DFT results

Within transition-state theory on HSE06-D3(BJ)//r2SCAN+rVV10 with a CCSD(T) cluster correction, the etch step (*Si)SiH(OH)2 + HF(g) → *SiH + SiHF(OH)2(g) (HF breaking the last Si-Si back bond) on Si(111), with one H on each top Si atom (1.15 nm² cell) (remark: r2SCAN+rVV10 missed its lab check on barriers) is found to have a log10 of the elementary-step rate per free surface site in s⁻¹ from the gas at p = 1 Torr and T = 25 °C of -21.0, a log10 of the elementary-step rate per free surface site in s⁻¹ from the gas at p = 1 Torr and T = 250 °C of -11.0, a log10 of the elementary-step rate per free surface site in s⁻¹ from the gas at p = 1 Torr and T = 600 °C of -5.6, a log₁₀ of the surface reaction rate constant k (s⁻¹) from the adsorbed state at 25 °C of -16.5, a log₁₀ of the surface reaction rate constant k (s⁻¹) from the adsorbed state at 250 °C of -4.1 and a log₁₀ of the surface reaction rate constant k (s⁻¹) from the adsorbed state at 600 °C of 2.5.
Within transition-state theory on RPBE//r2SCAN+rVV10, the reaction SiCl2(g) + H* → SiHCl2* (insertion in a surface bond) at a surface Si atom at a step's edge on H-terminated 4H-SiC(000-1) with bilayer steps (surface supercell of 2.62 nm²) (remark: not checked against measurements) is found to have a common logarithm of the barrier-crossing frequency per free site, in s⁻¹, from the gas at 1 Torr and 1100 °C of -2.3, a common logarithm of the barrier-crossing frequency per free site, in s⁻¹, from the gas at 1 Torr and 1350 °C of -1.6 and a common logarithm of the barrier-crossing frequency per free site, in s⁻¹, from the gas at 1 Torr and 1600 °C of -1.0.
The reaction Si2H6(g) → Si2H5* + H* (dissociative adsorption) at the two atoms of one dimer (bare Ge and bare Ge) on clean Si(001)-(2×1) with a top layer of Ge (surface supercell of 2.36 nm²) was studied in transition-state theory on HSE06-D3(BJ)//r2SCAN+rVV10 (remark: r2SCAN+rVV10 missed its lab check on barriers), where its common logarithm of the barrier-crossing frequency per free site, in s⁻¹, from the gas at 1 Torr and 400 °C equals 2.5, its common logarithm of the barrier-crossing frequency per free site, in s⁻¹, from the gas at 1 Torr and 600 °C equals 2.4, its common logarithm of the barrier-crossing frequency per free site, in s⁻¹, from the gas at 1 Torr and 800 °C equals 2.3, its common logarithm of the barrier-crossing frequency per free site, in s⁻¹, from the gas at 1 Torr and 1000 °C equals 2.3, its log10 k (s⁻¹) for barrier crossing from the adsorbed state, 400 °C equals 7.8 and its log10 k (s⁻¹) for barrier crossing from the adsorbed state, 600 °C equals 8.8.
Within transition-state theory on HSE06-D3(BJ)//r2SCAN+rVV10 with a CCSD(T) cluster correction, the etch step (*O)Si(OH)3 + HF(g) → *OH + SiF(OH)3(g) (HF breaking the last Si-O back bond; once the site has reacted with 2 H2O) on a-SiO2 with 4.1 surface OH sites per nm² (Si site with initial Si-O bond lengths of 1.61, 1.61, 1.63 and 1.65 Å, cleavage of the 1.63 Å bond, 1.45 nm² surface cell) (remark: r2SCAN+rVV10 missed its lab check on barriers; one patch of a glass that a learned potential made; one site of one small amorphous model; the surface is metastable, as it has a lower form) is found to have a log10 of the elementary-step rate per free surface site in s⁻¹ from the gas at p = 1 Torr and T = 25 °C of -16.0, a log10 of the elementary-step rate per free surface site in s⁻¹ from the gas at p = 1 Torr and T = 250 °C of -8.3, a log10 of the elementary-step rate per free surface site in s⁻¹ from the gas at p = 1 Torr and T = 600 °C of -4.1, a log₁₀ of the surface reaction rate constant k (s⁻¹) from the adsorbed state at 25 °C of -15.7, a log₁₀ of the surface reaction rate constant k (s⁻¹) from the adsorbed state at 250 °C of -4.0 and a log₁₀ of the surface reaction rate constant k (s⁻¹) from the adsorbed state at 600 °C of 2.3.
The reaction SiH2Cl2(g) → SiH2Cl* + Cl* (dissociative adsorption) at the two atoms of one dimer (bare Si and bare Si) on H-terminated Si0.25Ge0.75(001)-(2×1) apart from the reaction site (surface supercell of 2.51 nm²) was studied in transition-state theory on rev-vdW-DF2//r2SCAN+rVV10 (remark: r2SCAN+rVV10 missed its lab check on barriers; one random arrangement of the alloy), where its common logarithm of the barrier-crossing frequency per free site, in s⁻¹, from the gas at 1 Torr and 300 °C equals 2.7, its common logarithm of the barrier-crossing frequency per free site, in s⁻¹, from the gas at 1 Torr and 400 °C equals 2.5, its common logarithm of the barrier-crossing frequency per free site, in s⁻¹, from the gas at 1 Torr and 500 °C equals 2.4, its log10 k (s⁻¹) for barrier crossing from the adsorbed state, 300 °C equals 10.5, its log10 k (s⁻¹) for barrier crossing from the adsorbed state, 400 °C equals 10.7 and its log10 k (s⁻¹) for barrier crossing from the adsorbed state, 500 °C equals 10.8.
Within transition-state theory on ωB97M-V//r2SCAN+rVV10 with a CCSD(T) cluster correction, the reaction Si2H6(g) + H* → Si2H5* + H2(g) (exchange with a surface group; the molecule's Si atom gives one of its own H atoms to the leaving group, and takes the surface's) at a surface Ge atom on H-covered Ge(111) (1.25 nm² cell) (remark: not checked against measurements) is found to have a common logarithm of the barrier-crossing frequency per free site, in s⁻¹, from the gas at 1 Torr and 300 °C of -13.7, a common logarithm of the barrier-crossing frequency per free site, in s⁻¹, from the gas at 1 Torr and 400 °C of -11.0, a common logarithm of the barrier-crossing frequency per free site, in s⁻¹, from the gas at 1 Torr and 500 °C of -9.0, a log10 k (s⁻¹) for barrier crossing from the adsorbed state, 300 °C of -6.0, a log10 k (s⁻¹) for barrier crossing from the adsorbed state, 400 °C of -3.1 and a log10 k (s⁻¹) for barrier crossing from the adsorbed state, 500 °C of -0.9.
The reaction O-H* + ZnMe2 → O-ZnMe* + CH4 (first ligand exchange) on hydroxylated (010) surface of β-Ga2O3 with terminal and bridging OH densities of 5.8 and 5.8 nm⁻², respectively (surface supercell of 1.37 nm²) was studied in transition-state theory on HSE06-D3(BJ)//r2SCAN+rVV10 (remark: r2SCAN+rVV10 missed its lab check on barriers), where its common logarithm of the barrier-crossing frequency per free site, in s⁻¹, from the gas at 1 Torr and 400 °C equals 4.6, its log10 k (s⁻¹) for barrier crossing from the adsorbed state, 100 °C equals 9.3, its log10 k (s⁻¹) for barrier crossing from the adsorbed state, 200 °C equals 10.1, its log10 k (s⁻¹) for barrier crossing from the adsorbed state, 300 °C equals 10.6 and its log10 k (s⁻¹) for barrier crossing from the adsorbed state, 400 °C equals 11.0.
The etch step (*N)2(*NH)Si(OCH3) + HF(g) → (*N)2(*NH)SiF + CH3OH(g) (HF replacing OCH3) on β-Si3N4(0001) with 6.0 × 10¹⁴ NH2/cm² and 6.0 × 10¹⁴ NH/cm² (in-plane cell area of 1.50 nm²) was studied in transition-state theory on HSE06-D3(BJ)//r2SCAN+rVV10 with a ωB97M-V cluster correction (remark: r2SCAN+rVV10 missed its lab check on barriers), where its log10 of the elementary-step rate per free surface site in s⁻¹ from the gas at p = 1 Torr and T = 25 °C equals -21.0, its log10 of the elementary-step rate per free surface site in s⁻¹ from the gas at p = 1 Torr and T = 250 °C equals -10.9, its log10 of the elementary-step rate per free surface site in s⁻¹ from the gas at p = 1 Torr and T = 600 °C equals -5.6, its log₁₀ of the surface reaction rate constant k (s⁻¹) from the adsorbed state at 25 °C equals -20.7, its log₁₀ of the surface reaction rate constant k (s⁻¹) from the adsorbed state at 250 °C equals -6.5 and its log₁₀ of the surface reaction rate constant k (s⁻¹) from the adsorbed state at 600 °C equals 1.1.
The ligand transfer F* + GeCl4 → Cl* + GeFCl3, which hands Cl to a top Zn atom (originally bonded to 4 F and 1 O) on fluorinated wurtzite ZnO(10-10), with 11.9 F per nm² (1.34 nm² cell) was studied in transition-state theory on RPBE//r2SCAN+rVV10 (remark: r2SCAN+rVV10 missed its lab check on barriers; the surface is metastable, as it has a lower form), where its log10 of the gas-surface reaction rate per open site in s⁻¹ at 1 Torr and 150 °C, gas phase as the initial state equals -12.2, its log10 of the gas-surface reaction rate per open site in s⁻¹ at 1 Torr and 250 °C, gas phase as the initial state equals -9.7 and its log10 of the gas-surface reaction rate per open site in s⁻¹ at 1 Torr and 350 °C, gas phase as the initial state equals -8.0.